Calculated properties

indium zinc oxide (amorphous, 1 In per 5 Zn), Zn atom (bonded to 4 O; 3.47 Å from the defect) at interstitial H (charge -1; as H on metal; nearest metals Zn at 1.7 Å, Zn at 1.7 Å, Zn at 2.9 Å, Zn at 3.1 Å and Zn at 3.2 Å) | r²SCAN (remark: such values missed their lab check; a learned potential made the glass; usually not the lowest form at this charge; the sign means little, as η is near 1) | zinc-67 quadrupolar coupling C_Q: -17.0 MHz | asymmetry parameter η of the electric field gradient tensor: 0.93
indium zinc oxide (amorphous, 1 In per 2 Zn), Zn atom (neighbours O at 1.98, 2.01 and 2.13 Å; H at 1.66 Å; nearest metal In at 2.72 Å; 1.66 Å from the defect) at an O vacancy with one H 2.5 Å away (charge -1; as H on metal; the missing O was bonded to 1 In and 3 Zn; the metals nearest to the vacant site are In at 1.6 Å, Zn at 1.8 Å, Zn at 1.8 Å, Zn at 2.1 Å and In at 3.4 Å) | LAK on r2SCAN geometries (remark: such values missed their lab check; a learned potential made the glass; it may ionize in a larger cell; metals trap two of the electrons, and in HSE06 such forms are almost never as stable as charge +1) | zinc-67 quadrupolar coupling C_Q: 19.0 MHz | asymmetry parameter η of the electric field gradient tensor: 0.88
amorphous Ga-Zn oxide (Ga:Zn = 1:2), Zn atom (bonded to 4 O; 3.72 Å from the defect) at an O vacancy holding one H (charge +1; as H on metal; the missing O was bonded to 2 Ga and 1 Zn; nearest metals Ga at 2.1 Å, Zn at 2.3 Å, Ga at 2.4 Å, Ga at 3.0 Å and Zn at 3.2 Å) | r²SCAN (remark: such values missed their lab check; a learned potential made the glass; includes a lasting rearrangement of the glass) | zinc-67 quadrupolar coupling C_Q: 32.5 MHz | asymmetry parameter η of the electric field gradient tensor: 0.53
indium zinc oxide (amorphous, 1 In per 3 Zn), Zn atom (bonded to 4 O; 2.41 Å from the defect) at an O vacancy with one H 3.7 Å away (charge -1; as H on metal; the missing O was bonded to 4 Zn; the metals nearest to the vacant site are Zn at 1.3 Å, Zn at 1.7 Å, Zn at 1.7 Å, Zn at 2.8 Å and In at 3.3 Å) | HSE06 on r2SCAN geometries (remark: such values missed their lab check; a learned potential made the glass; it may ionize in a larger cell; metals trap two of the electrons, and in HSE06 such forms are almost never as stable as charge +1; includes a lasting rearrangement of the glass) | zinc-67 quadrupolar coupling C_Q: 31.4 MHz